{"formula": "bismuth oxyselenide (Bi2O2Se)", "sg": "I4/mmm, #139", "case": "+1% (100) biaxial strain", "xc": "r2SCAN", "energy relative to the unstrained cell [meV/atom]": 1.694, "mean in-plane stress, positive in tension [GPa]": 1.446}